DFT results

compound  symmetry  system  method  remark  D(E) averaged from about 0.4 eV below to about 0.4 eV above EF [states/eV per atom]
Hf3TiSe6Te2  P2/m  neutral Ti-on-Te antisite, 24-atom cell  rVV10  -  0.567
SnGe₃C₂  P3m1  neutral interstitial Ge, periodic cell with 24 atoms  r2SCAN+D3(BJ)  -  0.136
intermetallic TiCo₂Al₅  I4/mmm  -  TM  -  0.466
Ca2Au4AgGa3  P-4m2  neutral Ca vacancy, 30-atom cell  GGA-PBEsol  doubtful  0.396